Formula & Symmetry & Method & Remark & Electron effective mass [electron masses] \\
\hline
HfGeO4 & P-421m & BLYP & - & 0.39 \\
Pb$_{2}$SeBr$_{2}$ & R$\bar{3}$m & DFT-LDA & - & 0.24 \\
InAl$_{2}$AsP$_{2}$ & P3m1 & HSE & - & 0.33 \\
Na2YBiSe4 & P2/m & r²SCAN+SOC & doubtful & 0.36 \\
Pb$_{2}$TeI$_{2}$ & R$\bar{3}$m & AK13 & - & 0.55 \\
CsAlSeS & Ama2 & r²SCAN+D4 & - & 0.37 \\
Cs2NaInCl4 & P2/m & TASK & - & 0.88 \\
RbTlHfF6 & P312 & GGA-PBEsol & - & 1.28 \\
MgBi$_{2}$HfO$_{6}$ & R3 & MS0 & - & 0.63 \\
CsGeSbBr$_{6}$ & P312 & r²SCAN & - & 0.71 \\
LiCuZnSnS2Se2 & P1 & TASK & - & 0.26 \\
Ca4N2Se & Cmcm & r²SCAN & - & 0.41 \\
Al$_{2}$SnS & I$\bar{4}$2d & GGA-PBEsol & - & 0.30 \\
BaSr$_{2}$Ga$_{3}$Sn$_{3}$H$_{3}$ & R3 & r²SCAN & doubtful & 0.26 \\
KCdSbBr5Cl & P1 & SCAN+rVV10 & - & 1.02 \\
Al$_{3}$PAs$_{2}$ & Imm2 & rMS-RPBEl & doubtful & 0.32 \\
Ba$_{2}$Zn$_{2}$OSe$_{2}$F$_{2}$ & I4/mmm & HSE & - & 0.34 \\
ordered Rb$_{0.5}$K$_{1.5}$NaP & P3m1 & DFT-LDA & - & 0.13 \\
In$_{3}$PAs$_{2}$ & Imm2 & MVS & - & 0.09 \\
LaNiBi & F$\bar{4}$3m & DFT-LDA & - & 0.50 \\
ordered MgSn$_{0.5}$Ge$_{0.5}$N$_{2}$ & Pmn2$_{1}$ & GGA-PBEsol & - & 0.17 \\
ordered Mg$_{0.75}$Zn$_{0.25}$Se & P4/mmm & LAK & - & 0.27 \\
MgWSe$_{4}$ & C2/c & r²SCAN & doubtful: the gap is so narrow that the bands may be inverted & 0.76 \\
LiAuPbTe2 & P2/c & r²SCAN & - & 0.39 \\
NaRbS & P4$_{2}$/mmc & r²SCAN & - & 0.34 \\
RbBaAs & F$\bar{4}$3m & MGGAC & doubtful & 0.28 \\
TiRuAl$_{2}$ & F$\bar{4}$3m & GGA-PBEsol & - & 0.42 \\
CdBe4S2Se3 & Imm2 & GGA-PBEsol & - & 0.44 \\
Mo2OF8 & C2/m & rVV10 & doubtful & 3.12 \\
Ca2Zn2S3Se & Pm & r²SCAN & - & 0.38 \\
Li$_{2}$SrTe$_{2}$ & P$\bar{3}$m1 & GGA-PBEsol & - & 0.56 \\
Ba$_{2}$SrAs$_{2}$O$_{8}$ & R$\bar{3}$m & r²SCAN+D3(BJ) & - & 0.43 \\